Calculated properties

Compound; Space group; Method; Result
Ba2CeNpS6; No. 14; r²SCAN+rVV10; "electron occupation of the 5p subshell per barium atom 6.0; barium 5p band centre (filled states only, valence band top at zero) -12.31 eV; electron occupation of the 5d subshell per cerium atom 2.2; electron occupation of the 4f subshell per cerium atom 1.0; cerium 4f band centre (filled states only, valence band top at zero) -1.27 eV; electron occupation of the 6d subshell per neptunium atom 2.4"
Mn4Pd5Pt4; No. 87; DFT-r2SCAN; "electron occupation of the 3d subshell per manganese atom 5.4; band center ε_3d − EF of occupied Mn states -3.07 eV; electron occupation of the 4d subshell per palladium atom 9.4; band center ε_4d − EF of occupied Pd states -2.86 eV; electron occupation of the 5d subshell per platinum atom 9.1; band center ε_5d − EF of occupied Pt states -3.12 eV"
vanadium(III) oxyfluoride; No. 40; r²SCAN+U; "electron occupation of the 3d subshell per vanadium atom 3.1; vanadium 3d band centre (filled states only, valence band top at zero) -2.59 eV; electron occupation of the 2p subshell per oxygen atom 5.0; oxygen 2p band centre (filled states only, valence band top at zero) -4.37 eV; electron occupation of the 2p subshell per fluorine atom 5.6; fluorine 2p band centre (filled states only, valence band top at zero) -6.64 eV"
Cd(NH3)2I2; No. 12; r²SCAN+rVV10; "electron occupation of the 5p subshell per iodine atom 5.7; iodine 5p band centre (filled states only, valence band top at zero) -0.96 eV"
C13H13ClN4O7; No. 2; r²SCAN+rVV10; "electron occupation of the 2p subshell per carbon atom 2.7; carbon 2p band centre (filled states only, valence band top at zero) -5.14 eV; electron occupation of the 1s subshell per hydrogen atom 0.6; hydrogen 1s band centre (filled states only, valence band top at zero) -6.36 eV; electron occupation of the 2p subshell per oxygen atom 4.6; oxygen 2p band centre (filled states only, valence band top at zero) -3.46 eV"
Hf4IrSi; No. 124; DFT-r2SCAN; "electron occupation of the 5d subshell per hafnium atom 3.0; band center ε_5d − EF of occupied Hf states -1.90 eV; electron occupation of the 5d subshell per iridium atom 7.9; band center ε_5d − EF of occupied Ir states -3.44 eV; electron occupation of the 3p subshell per silicon atom 3.0; band center ε_3p − EF of occupied Si states -3.19 eV"
La4BiSb2N2; No. 12; r²SCAN+rVV10; "electron occupation of the 6p subshell per bismuth atom 3.3; band center ε_6p − EF of occupied Bi states -1.99 eV; electron occupation of the 5s subshell per antimony atom 1.6; band center ε_5s − EF of occupied Sb states -8.40 eV; electron occupation of the 5p subshell per antimony atom 3.7; band center ε_5p − EF of occupied Sb states -1.53 eV"
La3PTe2; No. 71; r²SCAN+rVV10; "electron occupation of the 5d subshell per lanthanum atom 2.1; electron occupation of the 4f subshell per lanthanum atom 0.2; band center ε_4f − EF of occupied La states -2.28 eV; electron occupation of the 3p subshell per phosphorus atom 3.8; band center ε_3p − EF of occupied P states -2.72 eV; electron occupation of the 5s subshell per tellurium atom 1.6"